Computed values

Calculations on V_O near the a-HfO₂/1L-WS₂ interface (5.1 Å into the amorphous HfO2 from interface 2, at a site bonded to 3 Hf) with TASK (remark: one site in one model; shallow levels aren't counted; the defect moves or rebonds away from this site; a lower structure may be missing) yield a charge state stable throughout the bandgap of single-layer WS₂ of 2 e.